Calculated properties

* rock-salt HfC [Fm-3m], neutral C interstitial, 32-atom cell: DFT (r2SCAN) largest displacement of a host atom 0.330 Å
* L12 Fe3Pt [Pm-3m], (111) surface, 10.6 Å film: MACE-MPA-0 (machine-learned potential) specific surface energy 1.79 J/m^2
* cinnabar CdTe [P3121, No. 152]: DFT-PBEsol formation energy per atom -0.30 eV per atom [experiment: CdTe (zincblende, F-43m): formation enthalpy = -22.1 kcal/mol]
* (010)-oriented BeHgZnTe3 surface [Cm, No. 8], 4.3 Å thin film: HSE06@PBE ionisation energy 5.80 eV
* Na2Ti2Sb2O [I4/mmm, No. 139], Vac_Na⁰, 35-site supercell: DFT (LDA) electronic DOS in a window of about ±0.4 eV centered on the Fermi energy 0.502 states/eV per atom
* ZrS3 [P21/m, No. 11], substitutional vanadium on the Zr site, doped with 25% vanadium and biaxially strained by +2% in the (001) plane: DFT (r2SCAN) M_tot per cell 1 Bohr magnetons, max. atomic spin moment ms 1.358 Bohr magnetons
* AlAs, (110) film, about 14 Å thick: DFT-PBEsol ionisation energy 5.36 eV
* Mg2CdZn3O6 [Pmmm, No. 47]: MACE-MPA-0 (machine-learned potential) formation energy per atom -1.81 eV per atom